According to DFT-r2SCAN, CaLuGaO4 in Pnma has a distance to the next valence band of 0.01 eV.
At the r2SCAN+rVV10 level, C19H13ClO in Pc, #7 shows a distance to the next valence band of 0.12 eV.
At the r2SCAN+rVV10 level, ordered Rb0.5Na0.5CdBr3 in R3, #146 shows a distance to the next valence band of 0.00 eV.
According to r2SCAN+rVV10, C10H4F4O2 in P-1, #2 has a distance to the next valence band of 0.03 eV.
At the r2SCAN+rVV10 level, C5H5AgO4 in P21 shows a distance to the next valence band of 0.00 eV.
At the DFT-r2SCAN level, LiB(OH)4 in Pbca shows a distance to the next valence band of 0.00 eV.
According to r2SCAN+rVV10, ZnBeTe2 (zinc beryllium telluride) in Pna21, #33 has a distance to the next valence band of 0.00 eV.
At the r2SCAN+rVV10 level, C12H8N2O4S2 in C2/c, #15 shows a distance to the next valence band of 0.00 eV.